Calculated properties

AgCuF6 [P312, trigonal], +3.6% shear strain between [11-20] and [1-100] by HSE06 (remark: without LO-TO splitting) → highest Γ-point phonon frequency 528 cm^-1